{"formula": "In3GaPSb3", "sg": "R3m", "case": "at 1 GPa", "xc": "DFT (PBEsol)", "calculated energy band gap [eV]": 0.00}
{"formula": "Cs2BrClF4", "sg": "P2/m", "xc": "r²SCAN+D3(BJ)-ATM", "calculated energy band gap [eV]": 4.08}
{"formula": "Te3Se5O18", "sg": "R3", "xc": "HSE06+D3(BJ)", "calculated energy band gap [eV]": 2.82}
{"formula": "Ni2AgAl3", "sg": "Cmmm", "xc": "HSE06 hybrid DFT", "calculated energy band gap [eV]": 0.00}
{"formula": "VSb2", "sg": "I4/mcm", "case": "on the lattice of FeSb2", "xc": "HISS", "calculated energy band gap [eV]": 0.00}
{"formula": "Li2CaOS", "sg": "P4/mmm", "xc": "HSE06 hybrid DFT", "calculated energy band gap [eV]": 4.15}
{"formula": "PbSnSSe", "sg": "R3m", "case": "-3% biaxial strain in the (0001) plane", "xc": "HSE06 hybrid DFT", "calculated energy band gap [eV]": 0.00}
{"formula": "Sc2Zr2CoNiZn2", "sg": "I4mm", "xc": "HISS", "calculated energy band gap [eV]": 0.00}